Calculated properties

gallium aluminum nitride (GaAl7N8) (Cm), vanadium-for-Ga substitution, ordered phase of the alloy; HSE06 hybrid DFT (remark: this method missed its lab check on levels); PL FWHM (300 K, electron capture, initial charge +1): 0.68 eV
W in the core of the Σ13 (431)[-111] STGB in FCC Cu, on Cu sites, solute coverage 3.07 atoms/nm²; r2SCAN meta-GGA; minimum W-Cu distance: 2.54 Å; net Bader charge of the W solute atom: 0.64 e; increase in normal expansion over the pure, solute-free grain boundary: 0.04 Å
rutile stannic oxide (P4_2/mnm), N-for-O substitution (NO), spin state with total moment 1 μB for defect charge +4 and 2 μB for defect charge +3, metastable form of the defect at charge +3; HSE06 hybrid DFT (remark: it has rearranged away from the named sites; the same atoms are lower as another defect; one charge is never the lowest (negative U); such energies were too low in their lab check); vertical photoionization energy for electron emission from charge state +3: 1.43 eV; E_em^vert (h⁺ capture, initial q = +3): 1.43 eV
iridium (Fm-3m), unsupported Ø 2.15 nm nanowire with [110] axial orientation, made, 69 atoms per period; r2SCAN meta-GGA; fraction of bulk bonds broken in the ideal cut (bond cutoff 3.27 Å): 11 %; proportion of under-coordinated atoms in the unrelaxed, as-cut geometry: 38 %
a-In–Ga–Zn–O with cation ratio In:Ga:Zn = 1:3:2, Ga atom (bonded to 4 O; 3.72 Å from the defect) at an O vacancy (charge +2; the missing O was bonded to 1 In, 1 Ga and 2 Zn; nearest metals Ga at 1.9 Å, Zn at 2.3 Å, Zn at 2.3 Å, In at 2.8 Å and Zn at 3.4 Å); r2SCAN meta-GGA (remark: such values missed their lab check; a learned potential made the glass); ⁷¹Ga NMR quadrupolar coupling parameter C_Q: 6.9 MHz; electric field gradient asymmetry parameter: 0.61
the gas-phase ligand exchange B(CH3)3 + Si(CH3)3(N(CH3)2) → B(CH3)2(N(CH3)2) + Si(CH3)4; transition-state theory with Eckart tunneling on PBE0-D3(BJ)//ωB97X-D3(BJ) (remark: not checked against measurements); log10 of the high-pressure-limit rate constant (cm³ molecule⁻¹ s⁻¹) at 100 °C: -37.3; log10 of the high-pressure-limit rate constant (cm³ molecule⁻¹ s⁻¹) at 200 °C: -33.0; log10 of the high-pressure-limit rate constant (cm³ molecule⁻¹ s⁻¹) at 300 °C: -30.1; log10 of the high-pressure-limit rate constant (cm³ molecule⁻¹ s⁻¹) at 400 °C: -28.1
CuAu-type InGaAs2, Au-for-Ga substitution (AuGa), ordered phase of the alloy, minimum-energy defect configuration at each q; HSE06 hybrid DFT (remark: the spin is unsure; not checked against measurements); defect level E(0/-1) − E_v, hydrostatic strain with ΔV/V₀ = -1.5%: 0.333 eV; defect level E(0/-1) − E_v, hydrostatic strain with ΔV/V₀ = +1.5%: 0.316 eV; (0/-1) charge transition level above the VBM at -2% biaxial strain in the (001) plane: 0.155 eV; (0/-1) charge transition level above the VBM at +2% biaxial strain in the (001) plane: 0.428 eV; transition level above the valence band top at -1% strain under uniaxial stress along [100] of the tetragonal cell, 0/-1: 0.246 eV; transition level above the valence band top at +1% strain under uniaxial stress along [100] of the tetragonal cell, 0/-1: 0.325 eV
tungsten mononitride (Pm-3m), Y hopping between interstitial positions; r2SCAN meta-GGA; Q_Bader(Y), lowest-energy state: 1.73 e; Y magnetic moment in the lowest-energy configuration: 0 μ_B; relaxation volume in the lowest-energy state: 13.8 Å3; shortest Y-N distance in the lowest-energy state: 2.20 Å
Hhfac adsorbed on Rh(100), Hhfac: hexafluoroacetylacetone (enol); optB88-vdW//rev-vdW-DF2 (remark: the same calculation in rev-vdW-DF2 missed its lab check); adsorption energy (negative values indicate binding): -2.47 eV; reaction energy of formation from gaseous H2O, CH4, HF and H2: 7.07 eV
oxygen vacancy near the a-HfO2/a-Al2O3 interface, at a depth of 3.0 Å in amorphous HfO2 from interface 1, 3-fold coordinated by Hf; HISS (remark: one site in one model; not converged with the cell's size; a lower structure may be missing; the same calculation in HSE06 missed its lab check); disproportionation energy U_eff for 2 D^q → D^(q+1) + D^(q−1), q = +1: -0.33 eV
4H-carborundum (P6_3mc), C–O complex (C_i–O_i), 4H polytype, charge -2, on the C site with 4 Si at 1.88 to 1.90 Å, atom: O with 1 C at 1.44 Å and 3 Si at 1.86 to 2.01 Å, part of the defect; r2SCAN ΔSCF (remark: such values missed their lab check); O 1s core-level binding energy shift relative to substitutional O on the C site in charge state +2: -3.83 eV; initial-state term of ΔE_B(O 1s) (reference: O on the C site, defect charge +2): -4.38 eV; final-state contribution to the O 1s core-level shift relative to O on the C site in charge state +2: 0.55 eV
Al on Ga's site near the interface of amorphous SiO2 on β-Ga2O3(-201), 2.5 Å into the β-Ga2O3 from interface 1; HSE06 hybrid DFT (remark: one site in one model; a metastable level; this method missed its lab check); (+1/0) defect level above E_V of β-Ga2O3: 0.81 eV
titanium disilicide (Cmcm), unsupported Ø 0.45 nm nanowire with [100] axial orientation, made, 4 atoms per unit cell, composition TiSi3, T = 300 K, transport along the wire axis; r2SCAN meta-GGA (remark: not checked against measurements; partly reconstructed from the ideal cut; magnetic here, unlike the bulk, perhaps spuriously); Sharvin conductance: 1.50 G₀; ballistic conductance per unit cross-sectional area: 0.722 ×10¹⁵ S/m²; specific ballistic conductance (G/A) divided by its bulk value: 1.99; electrical conductivity normalized to the bulk value for the same constant relaxation time: 1.93; percentage of ballistic conductance carried by majority-spin electrons: 99 %
a-In–Ga–Zn–O with cation ratio In:Ga:Zn = 2:3:1, Zn atom (bonded to 4 O at 1.91 to 2.03 Å), defect-free quenched configuration #6; r2SCAN with semicore states (remark: such values missed their lab check; a learned potential made the glass); ⁶⁷Zn NQCC (C_Q): 12.6 MHz
Cl on O's site in amorphous In-Zn oxide (In:Zn = 1:2), mean over sites; HISS (remark: a learned potential made the glass; not checked against measurements; some of its traps are shallow in r2SCAN, and may ionise in a larger cell); transition level (-1/+1) below E_c: -0.57 eV
diamond cubic elemental silicon (Fd-3m), Pt–F complex (Pt_Si–F_i), spin state with total moment 0 μB for defect charge +1 and 1 μB for defect charge 0, metastable form of the defect at charge 0; DD-r2SCAN (remark: it has rearranged away from the named sites; such barriers missed their lab check, and real ones can be far lower); Marcus barrier for electron capture in charge state +1: 0.21 eV; non-radiative hole-capture barrier by Marcus theory, starting from charge state 0: 1.77 eV
one scandium atom incorporated at the ruthenium lattice site 4.2 Å below the ruthenium/silicon-terminated (110) surface of RuSi with the CsCl-type structure; rev-vdW-DF2; vertical position of Sc above the clean surface's outermost atoms: -4.15 Å; Sc off-centering distance: 0.09 Å; nearest Sc–Si separation: 2.64 Å; nearest Sc–Ru separation: 2.80 Å; Bader net atomic charge Q(Sc): 1.28 e; largest host-lattice atomic displacement u_max: 0.18 Å
gaseous WCl5(NHtBu)⁻, doublet, anion of: (tert-butylamido)pentachlorotungsten; ωB97X-D3(BJ); zero-point energy correction: 3.959 eV
magnesium zinc selenide (MgZn7Se8) (F-43m), Ta-for-Zn substitution (TaZn), ordered compound, not a random alloy, Wyckoff site 4b, 4 × Se at d_avg = 2.47 Å; DD-RSH-CAM; highest stable charge state: 3 e; q_min (lowest stable charge state): 0.00 e
gaseous MgMe(NH2), name: amido(methyl)magnesium; G0W0@ωB97X-D3(BJ)//ωB97X-D3(BJ) (remark: not checked against measurements); electron binding energy of occupied level 2, numbered downward from the highest with degenerate levels taken together: 9.6 eV; electron binding energy of occupied level 3, numbered downward from the highest with degenerate levels taken together: 12.5 eV; electron binding energy of occupied level 4, numbered downward from the highest with degenerate levels taken together: 13.3 eV; electron binding energy of occupied level 5, numbered downward from the highest with degenerate levels taken together: 15.2 eV; electron binding energy of occupied level 6, numbered downward from the highest with degenerate levels taken together: 21.2 eV; electron binding energy of occupied level 7, numbered downward from the highest with degenerate levels taken together: 25.0 eV
a-In-Ga-O (cation ratio In:Ga = 3:1), O atom (bonded to 4 In; 3.55 Å from the defect) (the lower in shift of 2 such) at interstitial H (charge +1; as a hydroxyl; nearest metals In at 2.4 Å, In at 2.4 Å, In at 2.8 Å, In at 2.9 Å and In at 2.9 Å); r2SCAN meta-GGA (remark: not checked against measurements; a learned potential made the glass; without the cell's charged background, about 0.2 eV higher per unit of positive charge; with the core hole its sign may differ); O 1s XPS binding energy shift (initial-state approximation) referenced to the mean of all O sites in the defect-free film: 0.21 eV; defect-induced initial-state shift in the O 1s binding energy of the same atom: -0.08 eV
a-InGaZnO4, reaction Ga-O + H2O → Ga-OH + H-O of one molecule with one Ga-O bond, one representative 1.84 Å bond, the attacked gallium having 4 O neighbours and the leaving O having 2 Ga and 1 Zn neighbours at 115° and 122° from the bond, pre-reaction complex; r2SCAN+rVV10 (remark: a learned potential made the glass; other bonds change too); interatomic distance from the attacked Ga center to the leaving-group O: 1.84 Å; separation between the Ga under attack and the incoming molecule's O: 3.02 Å; O–H distance (O from the molecule, H the transferred atom): 1.03 Å; leaving O–transferred H separation: 3.02 Å
WSe2, recoiling W atom, 2H polytype, bonded to 6 Se, 150-atom cell at 0 K, at r2SCAN+rVV10's lattice, kicked along [-1 0.5 0.5 0.29], 24° from pointing at a bonded neighbour, on a line that passes 1.0 Å from the Se atom 2.3 Å ahead, one trajectory after a recoil of 35.7 eV; r2SCAN meta-GGA (remark: not checked against measurements); stored energy E_stored of the displacement damage after structural relaxation: 14.31 eV
wurtzite AlN (P63mc), C on N's site next to Sc on Al's site, in its lowest form at each charge; r2SCAN meta-GGA (remark: the pair may not be bound; not checked against measurements); acceptor level (-1/0) above E_v: 1.69 eV; pressure derivative of the (0/-1) level position above the valence-band maximum: 4 meV/GPa; pressure dependence of the (0/-1) level depth below E_C, d(E_C − E_T)/dP: 38 meV/GPa